Computed values

crystal, case, theory, remark, result
"β-Si3N4 (0001) surface with NH2 and NH densities of 6.0 and 6.0 nm⁻², respectively", "reaction N-H* + Hf(OtBu)4 → N-Hf(OtBu)3* + tBuOH (first ligand exchange), periodic surface cell, 1.50 nm²", r2SCAN+rVV10, -, TS distance between the H and O atoms that become bonded 1.19 angstrom; TS distance between the Hf and N atoms that become bonded 2.26 angstrom; transition-state interatomic distance of the N–H bond broken in the reaction 1.35 angstrom; transition-state interatomic distance of the Hf–O bond broken in the reaction 2.26 angstrom; lower bound on ν_imag at the transition state 1065 cm⁻¹
Ir(111) clean surface, "reaction OMe* + H* → MeOH (ligand's removal by adsorbed hydrogen; following MeOH → OMe* + H*), periodic surface cell, 1.02 nm²", r2SCAN+rVV10, -, "TS distance between the H and O atoms that become bonded 1.46 angstrom; TS bond length r(H–Ir), shortest of 3 bonds broken in the reaction 1.73 angstrom; length of the longest of 3 scissile H–Ir bonds in the TS geometry 3.54 angstrom; transition-state interatomic distance of the O–Ir bond broken in the reaction 2.06 angstrom; lower bound on ν_imag at the transition state 951 cm⁻¹"
"methylated amorphous SiO2 (a model of SiOCH), with 2.8 Si-CH3 and 1.4 OH per nm²", "reaction MeSH → SMe* + H* (by S-H scission, opening one of the surface's Si-O bonds; MeSH = methanethiol), 1.45 nm² cell", r2SCAN+rVV10, one patch of a glass that a learned potential made; the slab may have a lower form, H–O separation at the saddle point for the bond that forms 1.28 angstrom; S–Si separation at the saddle point for the bond that forms 2.32 angstrom; S–H separation at the saddle point for the bond that breaks 1.58 angstrom; O–Si separation at the saddle point for the bond that breaks 1.83 angstrom; TS imaginary frequency (lower bound) 1119 cm⁻¹
a-HfO2 (6.7 OH/nm²), "reaction C3H7O* + H* → iPrOH at a full inhibitor layer of isopropanol (bound by iPrOH + OH* → C3H7O* + H2O; 5.0 per nm²), simulation cell cross-section 1.19 nm²", r2SCAN+rVV10, one patch of a glass that a learned potential made, H–O separation at the saddle point for the bond that forms 1.24 angstrom; O–H separation at the saddle point for the bond that breaks 1.20 angstrom; O–Hf separation at the saddle point for the bond that breaks 2.26 angstrom; TS imaginary frequency (lower bound) 949 cm⁻¹; ZPE correction to E_a -0.11 eV
"Si(100)-2×1:H, with a single H on every dimer atom", "reaction Si-H* + HfCp(OMe)3 → Si-Hf(C5H5)(OMe)2* + MeOH (HfCp(OMe)3 = (cyclopentadienyl)trimethoxohafnium), simulation cell cross-section 1.18 nm²", r2SCAN+rVV10, -, H–O separation at the saddle point for the bond that forms 1.08 angstrom; Hf–Si separation at the saddle point for the bond that forms 3.76 angstrom; Si–H separation at the saddle point for the bond that breaks 2.02 angstrom; TS imaginary frequency (lower bound) 61 cm⁻¹
amorphous Ta2O5 at a coverage of 4.7 OH/nm² after conversion of one O-H* site to O-Ru(CO)3(tmm·H)* by Ru(tmm)(CO)3 with no gaseous byproduct, "reaction Ru(CO)3(tmm·H)* + H2 → RuH(CO)3(tmm·H)* + H* (with that H on an atom that held the fragment, and then RuC7H8O3 leaves to the gas), simulation cell cross-section 1.27 nm²", r2SCAN+rVV10, one patch of a glass that a learned potential made; the slab has a lower form, H–O separation at the saddle point for the bond that forms 2.53 angstrom; Ru–H separation at the saddle point for the bond that forms 2.49 angstrom; interatomic H–H distance at the TS for a bond that breaks 0.75 angstrom; TS imaginary frequency (lower bound) 202 cm⁻¹; zero-point correction to the TS energy referenced to the separated reactants 0.09 eV
a-Al2O3 (7.2 OH/nm²), "reaction CHO2* + H2 → HCOOH + H* at a full inhibitor layer of HCOOH (bound by HCOOH + OH* → CHO2* + H2O; 4.5 per nm²), simulation cell cross-section 1.11 nm²", r2SCAN+rVV10, one patch of a glass that a learned potential made; the slab has a lower form, H–O separation at the saddle point for the bond that forms 1.42 angstrom; H–Al separation at the saddle point for the bond that forms 1.75 angstrom; interatomic H–H distance at the TS for a bond that breaks 0.87 angstrom; shorter of the two scissile oxygen–aluminum bond distances at the transition state 2.93 angstrom; longer of the two scissile O–Al bond lengths in the TS geometry 3.27 angstrom; TS imaginary frequency (lower bound) 311 cm⁻¹
Cu2O(100) with 5.6×10¹⁴ cm⁻² bridging OH (copper native oxide model), "reaction C4H12NOSi* + H* → C4H13NOSi at a full inhibitor layer of bis(dimethylamino)dimethylsilane (bound by SiMe2(NMe2)2 + H* → SiC4H12N* + C2H7N; 1.4 per nm²), simulation cell cross-section 1.43 nm²", r2SCAN+rVV10, the saddle may be that of another motion, H–O separation at the saddle point for the bond that forms 0.97 angstrom; O–H separation at the saddle point for the bond that breaks 3.37 angstrom; shorter of the two scissile oxygen–copper bond distances at the transition state 2.07 angstrom; longer of the two scissile O–Cu bond lengths in the TS geometry 3.16 angstrom; TS imaginary frequency (lower bound) 65 cm⁻¹; ZPE correction to E_a -0.02 eV
"N-MoO2Cl* on AlN(0001) (surface Al terminated by 75% NH2 and 25% NH3), formed by reaction of MoO2Cl2 with N-H* and elimination of HCl", "reaction MoO2Cl* + H2 → MoHOCl(OH)*, simulation cell cross-section 1.00 nm²", r2SCAN+rVV10, the polar slab has an unscreened field; the precursor's own reaction is doubtful; the reference surface relaxed to a lower form, H–O separation at the saddle point for the bond that forms 1.23 angstrom; Mo–H separation at the saddle point for the bond that forms 1.97 angstrom; interatomic H–H distance at the TS for a bond that breaks 1.05 angstrom; TS imaginary frequency (lower bound) 1399 cm⁻¹
"amorphous MoO3 with an OH density of 4.1 nm⁻², as a model of native Mo oxide", "reaction EtOH → OEt* + H* (by O-H scission; EtOH = ethanol), simulation cell cross-section 1.46 nm²", r2SCAN+rVV10, one patch of a glass that a learned potential made, H–O separation at the saddle point for the bond that forms 1.27 angstrom; O–Mo separation at the saddle point for the bond that forms 2.03 angstrom; O–H separation at the saddle point for the bond that breaks 1.15 angstrom; TS imaginary frequency (lower bound) 1100 cm⁻¹
"amorphous WO3 with 4.1 OH per nm² (a model of tungsten's native oxide), carrying the product of O-H* + Ru(EtCp)2 → O-Ru(EtCp)* + EtCpH", "reaction Ru(EtCp)* + H2 → RuH(EtCp)* + H* (with that H on an atom that held the fragment), simulation cell cross-section 1.46 nm²", r2SCAN+rVV10, "may be too low, as electrons probably enter the slab's coarsely sampled conduction band; one patch of a glass that a learned potential made", H–O separation at the saddle point for the bond that forms 1.09 angstrom; Ru–H separation at the saddle point for the bond that forms 1.69 angstrom; interatomic H–H distance at the TS for a bond that breaks 1.29 angstrom; TS imaginary frequency (lower bound) 613 cm⁻¹; zero-point correction to the TS energy referenced to the separated reactants 0.08 eV
wurtzite CoO(0001) with 5.7 bridging OH per nm² (a model of native cobalt oxide), "reaction O-H* + HfCp(OMe)3 → O-Hf(C5H5)(OMe)2* + MeOH (HfCp(OMe)3 = (cyclopentadienyl)trimethoxohafnium), simulation cell cross-section 1.40 nm²", r2SCAN+rVV10, -, H–O separation at the saddle point for the bond that forms 1.18 angstrom; Hf–O separation at the saddle point for the bond that forms 2.17 angstrom; O–H separation at the saddle point for the bond that breaks 1.23 angstrom; Hf–O separation at the saddle point for the bond that breaks 2.22 angstrom; TS imaginary frequency (lower bound) 745 cm⁻¹; zero-point correction to the TS energy referenced to the separated reactants -0.05 eV
"hydroxylated monoclinic ZrO2(-111), with 4.5 bridging OH per nm²", "reaction aniline → NHPh* + H* (by N-H scission), 1.33 nm² cell", r2SCAN+rVV10, -, H–O separation at the saddle point for the bond that forms 1.16 angstrom; N–Zr separation at the saddle point for the bond that forms 2.32 angstrom; N–H separation at the saddle point for the bond that breaks 1.40 angstrom; TS imaginary frequency (lower bound) 569 cm⁻¹
a-TiO2 (4.1 OH/nm²), "reaction O-H* + Hf(MeCp)2Me(OMe) → O-Hf(MeCp)2Me* + MeOH (Hf(MeCp)2Me(OMe) = methoxo(methyl)bis(methylcyclopentadienyl)hafnium), simulation cell cross-section 1.46 nm²", r2SCAN+rVV10, one patch of a glass that a learned potential made, H–O separation at the saddle point for the bond that forms 1.23 angstrom; Hf–O separation at the saddle point for the bond that forms 2.61 angstrom; O–H separation at the saddle point for the bond that breaks 1.16 angstrom; Hf–O separation at the saddle point for the bond that breaks 2.10 angstrom; TS imaginary frequency (lower bound) 447 cm⁻¹; zero-point correction to the TS energy referenced to the separated reactants -0.01 eV